Simulation summary

## La2Pt2Y [P4/mbm], neutral V_Y, 30-site supercell
r²SCAN+SOC results
density of states within about 0.4 eV of the Fermi level: 0.835 states/eV per atom

## Ge5Te6 [C2/m], Sb_Ge (site 2 of 3), substituted fraction x = 1/15
r²SCAN+rVV10 results
density of states within about 0.4 eV of the Fermi level: 0.420 states/eV per atom

## Y4Ru3In [P4/mmm], Ga substituting for In, 1 in 4
DFT (r2SCAN) results
density of states within about 0.4 eV of the Fermi level: 0.526 states/eV per atom

## Ge4IrPt3 [Pm], neutral V_Ge (next to 2 Ge, 1 Ir and 5 Pt), 32-site supercell
DFT (r2SCAN) results
density of states within about 0.4 eV of the Fermi level: 0.266 states/eV per atom

## Al6Ni3PtRu2 [P4/mmm], Ge_Al (site 1 of 3), Ge doping level: 8.33%
N12 results
density of states within about 0.4 eV of the Fermi level: 0.434 states/eV per atom

## Ge2Pt [P-1], neutral V_Pt, 36-site supercell
EV93 results
density of states within about 0.4 eV of the Fermi level: 0.406 states/eV per atom

## Ba6In2O [P21/c]
DFT (PBEsol) results
density of states within about 0.4 eV of the Fermi level: 0.940 states/eV per atom

## CrFe4Rh [F-43m], Au substituting for Rh, 1 in 4
WC results
remark: doubtful
density of states within about 0.4 eV of the Fermi level: 0.908 states/eV per atom
spin polarisation near the Fermi level: -2.29 %
net spin moment of the cell: 22 μB
largest spin moment on one atom: 2.082 μB

## InAl2 [P-3m1], Ge substituting for Al, 1 in 18
AM05 results
density of states within about 0.4 eV of the Fermi level: 0.413 states/eV per atom

## Sb3SeZr5 [P63/mcm]
hybrid DFT (HSE06) results
density of states within about 0.4 eV of the Fermi level: 0.477 states/eV per atom

## Al2CuNi3Ti2 [P3m1], Ag_Ni (next to 3 Al, 1 Cu, 3 Ni and 4 Ti), substituted fraction x = 1/12
r²SCAN+rVV10 results
density of states within about 0.4 eV of the Fermi level: 0.516 states/eV per atom

## Pt3Au [R-3m]
DFT (PBEsol) results
remark: doubtful: it relaxed to a cell whose proportions differ from the given one's by over 8%
density of states within about 0.4 eV of the Fermi level: 1.160 states/eV per atom

## CuIrZn6 [Pmm2], neutral V_Zn (site 2 of 4), 32-site supercell
DFT (r2SCAN) results
density of states within about 0.4 eV of the Fermi level: 0.290 states/eV per atom

## Al6Co3NiRu2 [Pmmm], neutral Ni_Al (next to 6 Al, 4 Co, 2 Ni and 2 Ru), 24-site supercell
BEEF-vdW results
density of states within about 0.4 eV of the Fermi level: 0.576 states/eV per atom
spin polarisation near the Fermi level: -5.73 %
net spin moment of the cell: 1.963 μB
largest spin moment on one atom: 0.491 μB

## CGeSi12 [R3m], Ga_Ge, substituted fraction x = 1/4
HISS results
density of states within about 0.4 eV of the Fermi level: 0.058 states/eV per atom

## AsLa2Pt3 [Fmmm], Bi_As, substituted fraction x = 1/6
r²SCAN+D3(BJ)-ATM results
density of states within about 0.4 eV of the Fermi level: 0.439 states/eV per atom

## HfN5NbZr3 [R3m]
HSEsol results
density of states within about 0.4 eV of the Fermi level: 0.280 states/eV per atom

## LaSc3Zn4 [P4/mmm], neutral V_Sc (site 2 of 3), 32-site supercell
DFT (PBEsol) results
density of states within about 0.4 eV of the Fermi level: 0.912 states/eV per atom

## AgCu8Se6 [R-3], Te_Se, substituted fraction x = 1/12
DFT (r2SCAN) results
density of states within about 0.4 eV of the Fermi level: 0.532 states/eV per atom

## AuCu5Sn4 [P1]
DFT (r2SCAN) results
density of states within about 0.4 eV of the Fermi level: 0.298 states/eV per atom

## Sb2Sc6Zn [P-62m], neutral V_Sb, 27-site supercell
MS-B86bl results
density of states within about 0.4 eV of the Fermi level: 1.262 states/eV per atom

## Mo5V3 [P4/mmm], Ti_V (site 1 of 2), substituted fraction x = 1/12
r²SCAN+SOC results
density of states within about 0.4 eV of the Fermi level: 0.630 states/eV per atom

## YMn4Si2 [Cmmm], neutral Y interstitial, 28-atom cell
DFT (r2SCAN) results
density of states within about 0.4 eV of the Fermi level: 0.616 states/eV per atom

## HfSe3 [P21/m], Ag_Se (site 2 of 3), substituted fraction x = 1/24
rVV10 results
density of states within about 0.4 eV of the Fermi level: 0.139 states/eV per atom